tetragonal Ti2Pd9Zn (P4/mmm) / DFT (r2SCAN) / calculated energy band gap 0.0 eV
Ti3IrN (Imma) / DFT (r2SCAN) / Ti 3d orbital occupancy per atom 2.7 / Ti 3d-band center vs. E_F (occupied states) -2.43 eV / Ir 5d orbital occupancy per atom 7.9 / Ir 5d-band center vs. E_F (occupied states) -3.20 eV / N 2p orbital occupancy per atom 4.2 / N 2p-band center vs. E_F (occupied states) -5.41 eV
hexagonal MnCu6Al (P-6m2) / DFT (r2SCAN) / shortest Cu–Cu bond length 2.54 Å / nearest-neighbour bond length d(Cu–Al) 2.58 Å / nearest-neighbour bond length d(Mn–Cu) 2.58 Å
hexagonal Y6RuTe2 (P-62m) / r²SCAN+rVV10 / N(E_F) including spin-orbit coupling 0.80 per eV per atom